- CdHg₆Se₇ (space group R3m): DFT (PBEsol) calculated energy gap 0.00 eV